Calculated properties

| crystal | symmetry | system | functional | remark | result |
|---|---|---|---|---|---|
| Na8Ti8S31 | P1 | - | a fit to the RPA's screening (on r2SCAN's bands) | - | reciprocal screening length 1.23 Å⁻¹ |
| (110) SnTi$_{3}$ surface | Fm$\bar{3}$m | - | r2SCAN | - | surface energy 1.61 J/m2 |
| Ba$_{4}$GeO | Cmcm | - | r2SCAN | - | ρ$_{calc}$ 4.24 g/cm³; E$_{compound}$ − E$_{competing}$ phases 89 meV atom⁻¹; atomization energy per atom 3.65 eV/atom; total DOS at the Fermi energy 0.42 per eV per atom |
| (001) Hf$_{2}$Li$_{12}$Mg$_{3}$N$_{18}$Zr$_{7}$ surface | C2/m | - | r2SCAN | - | surface energy 0.53 J/m2 |
| In2(CN2)3 | R-3c | - | r2SCAN | - | modulus of rigidity (G) 31 GPa; elastic modulus 82 GPa |
| KBa4O4 | I4/m | (001) surface | r2SCAN | - | work function Φ 1.84 eV |
| Al$_{2}$Cs$_{2}$Ge$_{2}$Ir$_{8}$MgSc$_{3}$ | I4/mmm | - | r2SCAN+rVV10 | - | average volume per atom 19.0 Å3/atom |
| chalcopyrite As$_{2}$MgSn | - | - | HSE06 | - | calculated band gap E$_{g}$ 1.24 eV |
| Ba$_{7}$F$_{12}$I$_{2}$ | P$\bar{6}$ | - | r2SCAN | - | STH binding energy 0.62 eV; hole polaron level depth (ε$_{pol}$ − E$_{VBM}$) 1.72 eV; activation energy for hole hopping 0.07 eV |
| AlNiO$_{7}$Tb$_{3}$ | P6$_{3}$ | - | r2SCAN+U | - | modulus of rigidity (G) 81 GPa; elastic modulus 200 GPa |
| NaLi6Pb8Cl24 | C2 | - | HSE06 | - | calculated band gap E$_{g}$ 1.54 eV |
| BrS$_{2}$ScSn | Pnma | - | G0W0 with the Wannier-Mott model (from r2SCAN) | with the binding by the Wannier-Mott model | calculated G0W0+BSE optical gap 2.76 eV; G0W0-BSE energy of the first direct exciton 2.76 eV |
| CoNi$_{2}$Pt$_{7}$ | P2/m | - | r2SCAN | - | average volume per atom 14.2 Å3/atom |
| F$_{4}$LiY | I$\bar{4}$3d | - | r2SCAN | - | formation energy -3.89 eV/atom |
| As$_{7}$Se$_{18}$Tb$_{19}$ | P1 | - | r2SCAN+rVV10 | - | average volume per atom 27.6 Å3/atom |
| Cu$_{5}$Sc$_{3}$ | P4/mmm | - | r2SCAN | - | average volume per atom 15.4 Å3/atom |